{"formula": "beta-cristobalite SiO2", "sg": "I-42d", "case": "+1% uniaxial strain along [110]", "xc": "optB88-vdW", "strain energy E_s [meV per atom]": 0.177, "σ_uniaxial (tensile > 0) [GPa]": 0.365}
{"formula": "orthorhombic Cu₂SiS₃", "sg": "Imm2, no. 44", "case": "-2.25% biaxial strain in the (010) plane, other dimensions held", "xc": "r2SCAN+rVV10", "strain energy E_s [meV per atom]": 12.39, "mean biaxial stress (tension positive) [GPa]": -5.384}